Calculated properties

compound; space group; theory; result
Fe2GeS4; I-42m; DFT (r2SCAN); "maximal altermagnetic spin-splitting energy 0.06 eV; stabilization energy of the best altermagnetic state over the best non-altermagnetic state 7.7 meV per magnetic atom"
orthorhombic MnMgS2; Pbcn; DFT (r2SCAN); "maximal altermagnetic spin-splitting energy 0.53 eV; average AM spin splitting 0.097 eV; stabilization energy of the best altermagnetic state over the best non-altermagnetic state 17.2 meV per magnetic atom"
monoclinic Fe2CuNaTe3S; Cm; DFT (r2SCAN); "maximal altermagnetic spin-splitting energy 0.30 eV; average AM spin splitting 0.062 eV; stabilization energy of the best altermagnetic state over the best non-altermagnetic state 0.4 meV per magnetic atom"
orthorhombic OsO2F; P2_12_12_1; r2SCAN+rVV10; "maximal altermagnetic spin-splitting energy 0.14 eV; average AM spin splitting 0.020 eV; stabilization energy of the best altermagnetic state over the best non-altermagnetic state 78.0 meV per magnetic atom"
orthorhombic Co2Sr2O5; Pmc2_1; r2SCAN+U+rVV10; "maximal altermagnetic spin-splitting energy 0.17 eV; average AM spin splitting 0.017 eV; stabilization energy of the best altermagnetic state over the best non-altermagnetic state 21.4 meV per magnetic atom"
orthorhombic FeOF; Pmn2_1; r2SCAN+rVV10; "maximal altermagnetic spin-splitting energy 0.44 eV; average AM spin splitting 0.102 eV; stabilization energy of the best altermagnetic state over the best non-altermagnetic state 26.7 meV per magnetic atom"
monoclinic OsNd2NaO6; P2_1/c; DFT (r2SCAN); "maximal altermagnetic spin-splitting energy 0.07 eV; average AM spin splitting 0.014 eV; stabilization energy of the best altermagnetic state over the best non-altermagnetic state -0.2 meV per magnetic atom"
tetragonal VFeTl2S4; P4_222; DFT (r2SCAN); "maximal altermagnetic spin-splitting energy 0.49 eV; average AM spin splitting 0.091 eV; stabilization energy of the best altermagnetic state over the best non-altermagnetic state 1.1 meV per magnetic atom"
monoclinic Tc2MnO8; C2/c; DFT (r2SCAN); "maximal altermagnetic spin-splitting energy 0.08 eV; average AM spin splitting 0.020 eV; stabilization energy of the best altermagnetic state over the best non-altermagnetic state 0.9 meV per magnetic atom"
tetragonal Mn2BaSbP; I4mm; DFT (r2SCAN); "maximal altermagnetic spin-splitting energy 0.38 eV; average AM spin splitting 0.116 eV; stabilization energy of the best altermagnetic state over the best non-altermagnetic state 16.3 meV per magnetic atom"
orthorhombic V2Co2O7; Fdd2; r2SCAN+U; "maximal altermagnetic spin-splitting energy 0.29 eV; average AM spin splitting 0.042 eV; stabilization energy of the best altermagnetic state over the best non-altermagnetic state 0.4 meV per magnetic atom"
NaCr2F6; P21; r2SCAN+U; "maximal altermagnetic spin-splitting energy 0.00 eV; average AM spin splitting 0.001 eV; stabilization energy of the best altermagnetic state over the best non-altermagnetic state 1.4 meV per magnetic atom"
monoclinic VTh2CrS6; P2_1/c; DFT (r2SCAN); "maximal altermagnetic spin-splitting energy 0.23 eV; average AM spin splitting 0.033 eV; stabilization energy of the best altermagnetic state over the best non-altermagnetic state 0.3 meV per magnetic atom"
Li3Ni2TaO6; Fddd; r2SCAN+U; "maximal altermagnetic spin-splitting energy 0.20 eV; stabilization energy of the best altermagnetic state over the best non-altermagnetic state 3.0 meV per magnetic atom"
monoclinic FeCO3; C2/c; r2SCAN+U; "maximal altermagnetic spin-splitting energy 0.11 eV; average AM spin splitting 0.025 eV; stabilization energy of the best altermagnetic state over the best non-altermagnetic state 2.2 meV per magnetic atom"
orthorhombic GaMnSr2O5; Ima2; r2SCAN+U; "maximal altermagnetic spin-splitting energy 0.10 eV; average AM spin splitting 0.014 eV; stabilization energy of the best altermagnetic state over the best non-altermagnetic state 0.2 meV per magnetic atom"